Simulation summary

## ZrPtS3Te (space group P3m1), V substituting for Pt, 1 in 4
r2SCAN+rVV10 results
cell parameter a: 3.682 Å
c-axis lattice parameter: 11.73 Å
mean distance between the dopant and its 6 nearest neighbours: 2.566 Å
ΔV_atom/V_atom: -0.096 %

## NbCoB2 (space group Pnma), Rh substituting for Co, 1 in 8
r²SCAN results
cell parameter a: 5.967 Å
b: 3.157 Å
c-axis lattice parameter: 8.191 Å
mean distance between the dopant and its 5 nearest neighbours: 2.132 Å
ΔV_atom/V_atom: 1.725 %

## Ga2Al3N3P2 (space group R3m, no. 160)
r²SCAN results
cell parameter a: 3.400 Å
c-axis lattice parameter: 42.59 Å

## B4PAs2Sb (space group Cm), S substituting for As (site 1 of 2), 1 in 12
r²SCAN results
cell parameter a: 11.29 Å
b: 3.417 Å
c-axis lattice parameter: 5.926 Å
mean distance between the dopant and its 4 nearest neighbours: 2.051 Å
ΔV_atom/V_atom: -0.566 %

## Ba2RhPdGa (space group P4/nmm, no. 129), Rb_Ba center (10-fold site), doped with 12.5% rubidium
r²SCAN results
cell parameter a: 4.481 Å
c-axis lattice parameter: 15.15 Å
mean distance between the dopant and its 10 nearest neighbours: 3.636 Å
ΔV_atom/V_atom: 1.413 %

## Ge6Si5C3 (space group Cm, no. 8)
r²SCAN results
cell parameter a: 25.69 Å
b: 3.586 Å
c-axis lattice parameter: 5.152 Å

## dihafnium silicide (space group I4/mcm, no. 140), Rh_Si center, sublattice concentration 1/8
r²SCAN results
cell parameter a: 6.540 Å
c-axis lattice parameter: 5.229 Å
mean distance between the dopant and its 10 nearest neighbours: 2.763 Å
ΔV_atom/V_atom: 0.583 %

## FeB2O4 (space group C2/c)
HSE results
remark: not the ground state
cell parameter a: 9.515 Å
b: 5.627 Å
c-axis lattice parameter: 4.435 Å

## Fe3AuO (space group Cmcm, no. 63), B_O center, sublattice concentration 1/6
r²SCAN results
cell parameter a: 2.790 Å
b: 10.19 Å
c-axis lattice parameter: 8.761 Å
mean distance between the dopant and its 6 nearest neighbours: 2.031 Å
ΔV_atom/V_atom: -0.129 %

## USbTe (space group P4/nmm, no. 129), Mo_U center, sublattice concentration 1/8
GGA-PBEsol results
cell parameter a: 4.216 Å
c-axis lattice parameter: 8.814 Å
mean distance between the dopant and its 9 nearest neighbours: 3.059 Å
ΔV_atom/V_atom: -1.590 %

## A15 Ta3Sn, Cu_Ta center, sublattice concentration 1/24
r²SCAN results
cell parameter a: 5.280 Å
mean distance between the dopant and its 14 nearest neighbours: 3.083 Å
ΔV_atom/V_atom: -0.732 %

## Sc4SiTe3 (space group I4/mmm, no. 139), Se_Te center (site 1 of 2), sublattice concentration 1/15
r²SCAN results
cell parameter a: 5.743 Å
c-axis lattice parameter: 11.72 Å
mean distance between the dopant and its 6 nearest neighbours: 2.903 Å
ΔV_atom/V_atom: -0.951 %